- InGaZnO4 with an amorphous structure, O atom (bonded to 2 Ga and 1 Zn; 2.74 Å from the defect) at interstitial H (charge -1; as a hydroxyl; nearest metals Ga at 2.2 Å, Ga at 2.5 Å, Ga at 2.7 Å, Zn at 2.8 Å and In at 3.0 Å): LAK on r2SCAN geometries (remark: such values missed their lab check; a learned potential made the glass; metals trap two of the electrons, and in HSE06 such forms are almost never as stable as charge +1; includes a lasting rearrangement of the glass) ¹⁷O quadrupolar coupling constant C_Q 4.78 MHz
- amorphous 10:1:1 indium-gallium-zinc oxide, O atom (bonded to 3 In; to 3 In and 1 Zn without the defect; 4.00 Å from the defect) at interstitial H (charge +1; as a hydroxyl; nearest metals Ga at 2.4 Å, In at 2.6 Å, In at 2.9 Å, In at 3.1 Å and In at 3.3 Å): HSE06 on r2SCAN geometries (remark: such values missed their lab check; a learned potential made the glass; includes a lasting rearrangement of the glass) ¹⁷O quadrupolar coupling constant C_Q 3.42 MHz
- In2O3 with an amorphous structure, O atom (bonded to 3 In at 2.04 to 2.08 Å), defect-free quenched configuration #3: DFT (r2SCAN) (remark: such values missed their lab check; a learned potential made the glass) ¹⁷O quadrupolar coupling constant C_Q 5.66 MHz, electric field gradient asymmetry parameter 0.46
- indium zinc oxide (amorphous, 1 In per 3 Zn), O atom (bonded to 1 In and 3 Zn; 3.67 Å from the defect) at interstitial H (charge -1; as a hydroxyl; nearest metals In at 2.4 Å, Zn at 2.5 Å, Zn at 2.6 Å, Zn at 2.8 Å and Zn at 2.9 Å): HSE06 on r2SCAN geometries (remark: such values missed their lab check; a learned potential made the glass; it may ionize in a larger cell; metals trap two of the electrons, and in HSE06 such forms are almost never as stable as charge +1; includes a lasting rearrangement of the glass) ¹⁷O quadrupolar coupling constant C_Q 2.83 MHz
- amorphous 2:1:1 indium-gallium-zinc oxide, O atom (bonded to 1 In, 1 Ga and 1 Zn at 1.82 to 2.04 Å), defect-free quenched configuration #7: HSE06 on r2SCAN geometries (remark: such values missed their lab check; a learned potential made the glass) ¹⁷O quadrupolar coupling constant C_Q 4.89 MHz
- amorphous 1:1:2 indium-gallium-zinc oxide, O atom (bonded to 2 Ga and 1 Zn; 3.66 Å from the defect) at an O vacancy holding one H (charge -1; as H on metal; the missing O was bonded to 2 Ga and 1 Zn; nearest metals In at 1.8 Å, Zn at 2.1 Å, Ga at 2.7 Å, In at 3.0 Å and Ga at 3.1 Å): DFT (r2SCAN) (remark: such values missed their lab check; a learned potential made the glass; it may ionize in a larger cell; metals trap two of the electrons, and in HSE06 such forms are almost never as stable as charge +1) ¹⁷O quadrupolar coupling constant C_Q 4.92 MHz, electric field gradient asymmetry parameter 0.14